Simulation summary

formula, case, functional, remark, net charge of the adsorbed species by Bader partitioning [e], vacuum-level change caused by the adsorbate [eV]
CH4 adsorbed on bare monoclinic HfO2(001), "coverage 0.95 per nm², intact", r2SCAN+rVV10, "the surface is metastable, as it has a lower form", 0.00, -0.30